Calculated properties

PBEsol run on TaSeS, isolated sheet (remark: doubtful: the cell and its end members may not have kept one structure) finished: alloy formation energy referenced to the corresponding TaS2 and TaSe2 sheets = -8.274 meV/atom
PBEsol run on Ta3Se5S, isolated sheet (remark: doubtful: the cell and its end members may not have kept one structure) finished: alloy formation energy referenced to the corresponding TaS2 and TaSe2 sheets = -2.389 meV/atom
PBEsol run on Ta4Se5S3, sheet (remark: doubtful: the cell and its end members may not have kept one structure) finished: alloy formation energy referenced to the corresponding TaS2 and TaSe2 sheets = -5.108 meV/atom